Simulation summary

rev-vdW-DF2 gives CH2NC(CH3)NCH2 adsorbed on Ni-terminated δ-Ni2Si(100) (axes b < a < c) a shortest bond from adsorbate C to surface Ni of 2.00 Å, a shortest bond from adsorbate N to surface Si of 1.84 Å, a shortest bond from adsorbate N to surface Ni of 1.95 Å, a longest C-N bond length within the adsorbate of 1.44 Å and a C-C bond length within the adsorbate of 1.50 Å.
rev-vdW-DF2 predicts that C2H5* on Ni(111) has a shortest bond from adsorbate C to surface Ni of 2.08 Å, a longest C-H bond length within the adsorbate of 1.14 Å and a C-C bond length within the adsorbate of 1.54 Å.